First-principles data

| crystal | space group | system | functional | work function [eV] |
|---|---|---|---|---|
| Na₁₃Pb₂ | P1̄, no. 2 | (011) slab | r2SCAN meta-GGA | 2.61 |
| Sc₃Ni₃Al | Cmcm, no. 63 | (011) slab, without spin polarization | r2SCAN meta-GGA | 3.21 |
| Heusler Co₂TaAl | - | (110) slab | r2SCAN meta-GGA | 4.63 |
| CoGa3 | P42/mnm | (111) surface, no spin | r2SCAN meta-GGA | 4.30 |
| LaSnBi | P4/nmm, no. 129 | (111) slab | r2SCAN+rVV10 | 3.85 |